Computed values

cubic Na3PSe4 [I-43m]
functional: AFQMC on the volume (with the RPA's size correction)
B_AFQMC: 25.7 GPa
V_0 (AFQMC): 24.06 Å^3/atom
ΔV/V (AFQMC − DFT): 1.3 %

Li₂SnN₂ (lithium tin nitride) [P3̄m1, #164]
functional: AFQMC on the volume (with the RPA's size correction)
B_AFQMC: 122.5 GPa
V_0 (AFQMC): 9.99 Å^3/atom
ΔV/V (AFQMC − DFT): 0.0 %

antiperovskite Sr₃PN [Pm3̄m, #221]
functional: AFQMC on the volume (with the RPA's size correction and r²SCAN's curve)
B_AFQMC: 53.8 GPa
V_0 (AFQMC): 25.60 Å^3/atom

Cu2B2SeS3 [C2]
functional: AFQMC on the volume (with the RPA's size correction)
B_AFQMC: 124.6 GPa
V_0 (AFQMC): 14.66 Å^3/atom
ΔV/V (AFQMC − DFT): -0.4 %